| crystal | space group | method | B_0 [GPa] |
|---|---|---|---|
| ZrPt2Zn | P4/mmm | BEEF-vdW | 158 |
| BeZn2CdTe4 | P-42m, #111 | PET-OMat-S (machine-learned potential) | 44 |
| LaAu2Ag2 | I4/mmm | DFT-PBEsol | 100 |
| calcium disulfide | Immm, #71 | MACE-MPA-0 (machine-learned potential) | 46 |
| Sr2Mg2HfScPd4 | C222 | PET-OMat-S (machine-learned potential) | 61 |
| Gd3Na2InS6 | C2/m, #12 | DFT-HSE06 | 45 |
| Sn2GeSi | P3m1, #156 | DFT-HSE06 | 58 |
| Cu2CdSiSSe3 | Cm, #8 | DFT-PBEsol | 73 |
| Sc4CS2 | Cmmm | DFT-PBEsol | 92 |
| Ca2MgNSb | P4/mmm, #123 | DFT-PBEsol | 68 |
| Lu2TeH4 | R-3m | DFT-PBEsol | 86 |
| Sc2RuIr | P4/mmm, #123 | DFT-PBEsol | 170 |
| Ca2PtAu5Al4 | Cmmm, #65 | DFT-PBEsol | 111 |
| ScZrNi2 | Fm-3m, #225 | SevenNet-l3i5 (machine-learned potential) | 120 |
| WNb2Mo3 | P4/mmm, #123 | DFT-PBEsol | 253 |
| Cu2GaAlS3Se | P1 | DFT-PBEsol | 85 |